At the PBEsol level, TaCo2Cu in P4/mmm shows an elastic tensor component C13 of 204.4 GPa, an elastic tensor component C33 of 350.9 GPa, an elastic tensor component C44 of 154.2 GPa, a Drude plasma energy ħω_p averaged over directions of 2.789 eV, an ωp (basal plane) of 2.885 eV and a ħω_p,c of 2.587 eV.
At the PBEsol level, WV2 in #164 shows an elastic tensor component C13 of 200.3 GPa, an elastic tensor component C33 of 320.7 GPa, an elastic tensor component C44 of 78.81 GPa, a Drude plasma energy ħω_p averaged over directions of 6.651 eV, an ωp (basal plane) of 6.702 eV and a ħω_p,c of 6.545 eV.
At the LDA level, AgScBa2O4 in #123 shows an elastic tensor component C13 of 49.06 GPa, an elastic tensor component C33 of 227.1 GPa, an elastic tensor component C44 of 13.86 GPa and a Voigt-Reuss-Hill Poisson ratio ν_VRH of 0.337.
At the PBEsol level, WMnF6 in #148 shows an elastic tensor component C13 of 9.08 GPa, an elastic tensor component C33 of 37.61 GPa, an elastic tensor component C44 of 15.10 GPa, a max. atomic spin moment ms of 4.266 μ_B, a Voigt-Reuss-Hill Poisson ratio ν_VRH of 0.024 and a longitudinal wave velocity of the polycrystalline aggregate of 2.174 km s⁻¹.
At the BLYP level, BaSrF2 in R-3m shows an elastic tensor component C13 of 24.15 GPa, an elastic tensor component C33 of 61.79 GPa, an elastic tensor component C44 of 13.49 GPa, a Voigt-Reuss-Hill Poisson ratio ν_VRH of 0.322, a longitudinal wave velocity of the polycrystalline aggregate of 3.901 km s⁻¹ and a transverse sound velocity vt of the polycrystalline aggregate of 1.997 km s⁻¹.
At the HISS level, GaNiMg in #107 shows an elastic tensor component C13 of 56.54 GPa, an elastic tensor component C33 of 111.9 GPa, an elastic tensor component C44 of 75.55 GPa, a Voigt-Reuss-Hill Poisson ratio ν_VRH of 0.231, a longitudinal wave velocity of the polycrystalline aggregate of 5.215 km s⁻¹ and a transverse sound velocity vt of the polycrystalline aggregate of 3.083 km s⁻¹.
According to PBEsol, GaB4P4Sb in #82 has an elastic tensor component C13 of 78.76 GPa, an elastic tensor component C33 of 250.3 GPa, an elastic tensor component C44 of 133.9 GPa, a Voigt-Reuss-Hill Poisson ratio ν_VRH of 0.175, a theoretical Vickers hardness (Hv, empirical model) of 16.82 GPa and a longitudinal wave velocity of the polycrystalline aggregate of 8.185 km s⁻¹.
At the PBEsol level, Al2CuAsSe2 in #119 shows an elastic tensor component C13 of 58.20 GPa, an elastic tensor component C33 of 98.86 GPa, an elastic tensor component C44 of 40.44 GPa, a Voigt-Reuss-Hill Poisson ratio ν_VRH of 0.311, a longitudinal wave velocity of the polycrystalline aggregate of 5.083 km s⁻¹ and a transverse sound velocity vt of the polycrystalline aggregate of 2.662 km s⁻¹.
According to HSE06, In2AuPd in #164 has an elastic tensor component C13 of 66.40 GPa, an elastic tensor component C33 of 183.2 GPa, an elastic tensor component C44 of 29.43 GPa and a Voigt-Reuss-Hill Poisson ratio ν_VRH of 0.430.
According to PBEsol, Cu2AgIr in #123 has an elastic tensor component C13 of 165.9 GPa, an elastic tensor component C33 of 201.1 GPa, an elastic tensor component C44 of 92.76 GPa, a Voigt-Reuss-Hill Poisson ratio ν_VRH of 0.350, a longitudinal wave velocity of the polycrystalline aggregate of 4.524 km s⁻¹ and a transverse sound velocity vt of the polycrystalline aggregate of 2.175 km s⁻¹.
At the LDA level, TiSHI in #160 shows an elastic tensor component C13 of 14.14 GPa, an elastic tensor component C33 of 63.66 GPa, an elastic tensor component C44 of 13.33 GPa and a Voigt-Reuss-Hill Poisson ratio ν_VRH of 0.255.
According to PBEsol, AlRuBi2O6 in #148 has an elastic tensor component C13 of 87.50 GPa, an elastic tensor component C33 of 209.8 GPa, an elastic tensor component C44 of 70.59 GPa, a max. Γ phonon freq. (computed cell) of 676.2 1/cm, a max. atomic spin moment ms of 0.618 μ_B and a Voigt-Reuss-Hill Poisson ratio ν_VRH of 0.335.